DFT results

## Ag5Au2 (I4/mmm), +2% biaxial strain in the (100) plane
LDA results
remark: doubtful: the k-mesh, or the interpolation on it, may be too coarse
density of states N(E) averaged over approximately E_F ± 0.2 eV: 0.253 states/eV per atom